Calculated properties

Q: What does DFT-r2SCAN give for the (1 0 2) surface of ZnBeO2 (zinc beryllium oxide) (I-42d, tetragonal)?
A: The specific surface energy is 1.31 J/m2.

Q: What does DFT (LDA) give for the (0 0 1) surface of Ta-Ir compound TaIr2 (Pnma, orthorhombic)?
A: The specific surface energy is 2.96 J/m2.

Task: estimate the DFT-r2SCAN result for the (0 0 1) surface of Ti-Ta-Au compound Ti2Ta3Au2 (I4/mmm, tetragonal).
Answer: specific surface energy 1.51 J/m2

Task: estimate the DFT-r2SCAN result for the (0001) Mg13AlTe7Se7 surface (R3, rhombohedral).
Answer: specific surface energy 0.45 J/m2

Task: estimate the DFT-r2SCAN result for the (1 0 -1) surface of Ta12MoO33 (tantalum molybdenum oxide) (C2, monoclinic).
Answer: specific surface energy 1.00 J/m2

Q: What does DFT-r2SCAN give for the (2 1 1) Sr3NTe surface (Pm-3m, cubic)?
A: The specific surface energy is 0.23 J/m2.

Task: estimate the DFT-r2SCAN result for the (001) surface of TiPt2 (Immm).
Answer: specific surface energy 2.09 J/m2

Task: estimate the r2SCAN+rVV10 result for the (0001) surface of ScInSe2 (scandium indium selenide) (R-3m, rhombohedral) (remark: may be polar).
Answer: specific surface energy 0.62 J/m2

Task: estimate the DFT-r2SCAN result for the (110) surface of BaPdPt2 (Cm).
Answer: specific surface energy 1.15 J/m2

Task: estimate the r2SCAN+rVV10 result for the (10-11) surface of TlScO2 (R-3m).
Answer: specific surface energy 0.73 J/m2

Q: What does r2SCAN+rVV10 give for the (11-20) surface of KNbTe2 (P63/mmc)?
A: The specific surface energy is 0.52 J/m2.

Task: estimate the DFT-r2SCAN result for the (1 0 0) Ac3Sb2N surface (Pnma, orthorhombic).
Answer: specific surface energy 0.84 J/m2